DFT results

Compound, System, Theory, Remark, log10 k_HPL at 100 °C (k in cm³/molecule/s), log10 k_HPL at 200 °C (k in cm³/molecule/s), log10 k_HPL at 300 °C (k in cm³/molecule/s), log10 k_HPL at 400 °C (k in cm³/molecule/s)
gas-phase reaction HCl + Si(NH2)3 → H + SiCl(NH2)3, "second reactant: a molecular model of a K centre, which is a threefold Si with an unpaired electron; surface modeled: silicon nitride", transition-state theory with Eckart tunneling on r²SCAN-D4//ωB97X-D3(BJ), not checked against measurements, -15.2, -14.7, -14.4, -14.1
the gas-phase reaction MoO2Br2 + SiH3OSiOSiH3 → MoO2(SiBr(OSiH3)2)Br, "second reactant: a molecular model of a twofold Si, which is a silylene; surface modeled: silica", transition-state theory with Eckart tunneling on ωB97M-V//ωB97X-D3(BJ), "not checked against measurements; in ωB97M-V at 300 °C it's limited by collisions, so only an upper bound; overstated, as the saddle lies below the reactants", -9.6, -9.6, -9.5, -9.5
gas-phase oxidative addition MoCp(CO)(NO) + NH3 → MoH(NH2)Cp(CO)(NO), -, transition-state theory with Eckart tunneling on r²SCAN-D4//ωB97X-D3(BJ) (ωB97X-V for some structures), the same calculation in ωB97M-V missed its lab check on rates; may be far slower at low pressure; the pair may be trapped as a complex, -12.2, -12.4, -12.6, -12.6
the gas-phase abstraction SiH2Cl2 + SiCl3 → SiH2Cl + SiCl4, -, transition-state theory with Eckart tunneling on CCSD(T)//ωB97X-D3(BJ), this method's rates of abstraction were about tenfold off measurements, -24.8, -22.4, -20.8, -19.7